Simulation summary

Crystal & Method & Remark & Harmonic free energy of adsorption at 10 Pa and 200 °C [eV] & Harmonic free energy of adsorption at 10 Pa and 300 °C [eV] & Harmonic free energy of adsorption at 10 Pa and 400 °C [eV] \\
\hline
Al(C2H5)2Cp adsorbed on Al-terminated Al3Ti(110) & optB88-vdW//rev-vdW-DF2 & the same calculation in rev-vdW-DF2 missed its lab check on binding energies & 0.32 & 0.62 & 0.91 \\
surface-bound CH2CHCCH on aluminum-terminated θ-CuAl2(001) & r2SCAN+rVV10//rev-vdW-DF2 & the same calculation in rev-vdW-DF2 missed its lab check on binding energies & -1.37 & -1.07 & -0.77 \\
CH3CH2CH3 adsorbed on the Mo(111) surface & rev-vdW-DF2 & this method missed its lab check on binding energies & 0.70 & 0.92 & 1.13 \\
SiClF3 adsorbed on Si-terminated C54-TiSi2(111) & rev-vdW-DF2 & this method missed its lab check on binding energies & 0.91 & 1.13 & 1.36 \\
CH3I adsorbed on δ-Ni2Si(100) (b < a < c setting) with Ni termination & rev-vdW-DF2 & this method missed its lab check on binding energies & 0.01 & 0.24 & 0.47 \\
SiBr3N(CH3)2 adsorbed on the Si-terminated (112) surface of tetragonal WSi2 & optB88-vdW//rev-vdW-DF2 & the same calculation in rev-vdW-DF2 missed its lab check on binding energies & 0.38 & 0.69 & 0.98 \\
CH3CCH adsorbed on the Si-terminated (112) surface of tetragonal MoSi2 & r2SCAN+rVV10//rev-vdW-DF2 & the same calculation in rev-vdW-DF2 missed its lab check on binding energies & -0.95 & -0.67 & -0.39 \\
O3 adsorbed on Cu(111) & rev-vdW-DF2 & this method missed its lab check on binding energies; some starts fell apart, so it may be short-lived & -1.18 & -0.93 & -0.68 \\
HI on the Ni/Si-terminated NiSi(010) surface (b < a < c setting) & r2SCAN+rVV10//rev-vdW-DF2 & the same calculation in rev-vdW-DF2 missed its lab check on binding energies & 0.59 & 0.80 & 1.01 \\
SiO adsorbed on Ru(0001) & rev-vdW-DF2 & this method missed its lab check on binding energies & -1.57 & -1.32 & -1.08 \\
I(ads) on Al-terminated gamma-TiAl(110) & optB88-vdW//rev-vdW-DF2 & the same calculation in rev-vdW-DF2 missed its lab check on binding energies & -1.63 & -1.42 & -1.22 \\
WCl5 adsorbed on the W(110) surface & rev-vdW-DF2 & this method missed its lab check on binding energies; some starts fell apart, so it may be short-lived & -4.25 & -3.96 & -3.68 \\